DFT results

At the r²SCAN level, molybdenum diffusion via vacancies in Al₃Sc (Pm-3m, cubic) (on Al's site, paired with a vacancy of Al) shows a Bader charge on Mo in the most stable configuration of -1.31 e, a magnetic moment of Mo in the lowest-energy state of 0.0 Bohr magnetons, a defect-induced volume change upon relaxation, lowest-energy state of 1.4 Å³, a minimum Mo-Al distance in the ground state of 2.78 Å and a minimum Mo-Sc distance in the ground state of 2.88 Å.
According to r²SCAN, the 180° domain wall on the (10-10) plane in wurtzite BN (the zigzag inversion boundary IDB*, at -2% biaxial strain across the polar axis) (remark: not checked against measurements; the path didn't fully converge) has an areal energy barrier for rigid domain-wall motion by one step of 1668.5 mJ/m².
At the r2SCAN-D4/SMD//B3LYP-D4 level, Ga-As bond oxidation in an aqueous medium with Br₂ as the oxidizing agent (GaAs represented by a GaCl₂(H₂O)-AsH₂ cluster) (3 further explicit waters, etchant at 1 mol/L, multistep oxidation) (remark: this method missed its lab check; the change with temperature is unreliable; the metal has fewer neighbors than in many solids, so may react far more easily than its film; the metal may hold too few waters; ωB97M-V's barriers on metals are below measured ones) shows a log10 of the reaction rate per bond in 1/s from the Eyring equation at 80 °C with 1 M etchant of -0.9.
At the ωB97X-D3(BJ) level, gaseous nBuOH (name: 1-butanol) shows an energy of zero-point vibrations of 3.759 eV.